{"formula": "Pb5 S3 Se2", "sg": "R-3m", "case": "biaxially strained by +1.5% in the (0001) plane", "xc": "PBEsol", "unit-cell parameter a [Å]": 4.289, "cell length c [Å]": 50.89, "volumetric mass density [g/cc]": 7.926, "average nearest-neighbor distance [Å]": 2.993, "minimum first-shell distance around Se [Å]": 3.046, "longest Se–neighbour distance in the first coordination sphere [Å]": 3.049}
{"formula": "Zr2Se3S", "sg": "Cm", "case": "-0.5% biaxial strain in the (100) plane", "xc": "PBE+D3(BJ)", "unit-cell parameter a [Å]": 13.54, "unit-cell edge length b [Å]": 3.690, "cell length c [Å]": 6.380, "volumetric mass density [g/cc]": 5.330, "average nearest-neighbor distance [Å]": 2.610, "minimum first-shell distance around Zr [Å]": 2.546}
{"formula": "Fe6CuZn5B3", "sg": "Cmcm", "xc": "PBE", "unit-cell parameter a [Å]": 2.681, "unit-cell edge length b [Å]": 25.70, "cell length c [Å]": 9.653}
{"formula": "Zr2PtNi", "sg": "Amm2", "case": "-0.75% biaxial strain in the (001) plane", "xc": "PBEsol", "unit-cell parameter a [Å]": 4.105, "unit-cell edge length b [Å]": 3.345, "cell length c [Å]": 10.15, "volumetric mass density [g/cc]": 10.39, "average nearest-neighbor distance [Å]": 2.697, "minimum first-shell distance around Ni [Å]": 2.692}